Calculated properties

1. wurtzite AlN, complex of H in an interstitial position and Ca on the Al site, spin-polarized, total moment 0 μB at charge state 0 and 1 μB at charge state -1, not the lowest-energy structure but a metastable one at charge state -1: r2SCAN (remark: one charge is never the lowest (negative U); this method missed its lab check) (0/−) CTL above the VBM 4.83 eV, (0/−) CTL below the CBM 0.07 eV
2. HfO2 (P42/nmc), vanadium (V, which isn't a vacancy) on Hf's site: HSE06 (remark: not converged with the cell's size; less sure for a partly filled d or f shell; the host's gap may be too narrow; this method missed its lab check) (2−/3−) CTL above the VBM 5.63 eV, (2−/3−) CTL below the CBM 0.71 eV
3. ordered Hf0.5Zr0.5O2 (Pc), complex of Ta on the Hf site and Al on the Hf site, ordered alloy, lowest-energy configuration for each charge state: HSE06 (remark: not checked against measurements) (+/0) CTL above the VBM 0.91 eV, pressure derivative of the (+1/0) level position above the valence-band maximum -3 meV/GPa, ∂(E_CBM − ε(+1/0))/∂P 13 meV/GPa
4. interstitial O in amorphous Ga-Zn oxide (Ga:Zn = 5:1), at a site where it rests at charge 0 as a peroxide ion, with O bonded to Ga at 1.98 Å, Zn at 2.02 Å, and O bonded to Ga at 1.89 Å, Zn at 2.06 Å: r2SCAN (remark: a learned potential made the glass; not checked against measurements, and a related check on crystals missed; one site in one model; includes a lasting rearrangement of the glass) (0/2−) CTL above the VBM 0.86 eV
5. sphalerite ZnTe, Pd on the Zn site: HSE06 (remark: spin-orbit coupling matters here, and is left out; less sure for a partly filled d or f shell) (0/−) CTL above the VBM 0.77 eV, (0/−) CTL below the CBM 1.56 eV, (−/2−) CTL above the VBM 1.61 eV, (−/2−) CTL below the CBM 0.72 eV
6. wurtzite BeO, Rh on the Be site: r2SCAN with HSE06 band edges (remark: less sure for a partly filled d or f shell; the host's gap may be too narrow) (+/0) CTL above the VBM 3.32 eV, (+/0) CTL below the CBM 6.24 eV, (0/−) CTL above the VBM 5.47 eV, (0/−) CTL below the CBM 4.10 eV, (−/2−) CTL above the VBM 7.10 eV, (−/2−) CTL below the CBM 2.46 eV
7. ordered Mg0.125Zn0.875Se (F-43m), Ge on the Mg site, alloy with an ordered atomic arrangement: G₀W₀@r2SCAN + r2SCAN relaxation energies (remark: the host's gap may be too narrow; not converged with the cell's size; not checked against measurements) (2+/+) CTL above the VBM 1.47 eV, (+/0) CTL above the VBM 1.69 eV
8. zinc-blende GaP (F-43m), interstitial P, net spin 1 μB at charge 0 and 0 μB at charge -1: DD-r2SCAN (0/−) CTL above the VBM 1.30 eV, (0/−) CTL below the CBM 1.06 eV
9. rutile GeO2, Fe on the Ge site, lowest formation energy configuration for each q: HSE06 (remark: not checked against measurements) (0/−) CTL above the VBM 1.30 eV, pressure derivative of the (0/-1) level position above the valence-band maximum 42 meV/GPa, ∂(E_CBM − ε(0/-1))/∂P 11 meV/GPa
10. ceria (CeO2) (Fm-3m), Mn on Ce's site: DD-RSH-CAM (remark: less sure for a partly filled d or f shell; r2SCAN misplaces the host's 4f levels; the carriers may be the host's own; a charge may not be stable; this method missed its lab check) (−/3−) CTL above the VBM 3.12 eV, (−/3−) CTL below the CBM 2.01 eV
11. HfSiO4 (I41/amd), Cu on the Hf site, spin-polarized, total moment 1 μB at charge state -2 and 0 μB at charge state -3: HSE06 (2−/3−) CTL above the VBM 5.28 eV, (2−/3−) CTL below the CBM 1.96 eV
12. rutile TiO2 (P42/mnm), Tc on the Ti site, spin-polarized, total moment 3 μB at charge state 0 and 2 μB at charge state -1: HISS (remark: depends on the cell's size; this method missed its lab check) (0/−) CTL above the VBM 3.53 eV, (0/−) CTL below the CBM 0.62 eV